Calculated properties

We ran DFT-PBE on orthorhombic NiW₃B₃ (space group Cmcm, orthorhombic) and found that its enthalpy of formation is -0.4 eV atom⁻¹.
We ran MACE-MPA-0 (machine-learned potential) on rhombohedral Ti₂GaCuO₆ (space group R3, rhombohedral) and found that its enthalpy of formation is -2.4 eV atom⁻¹.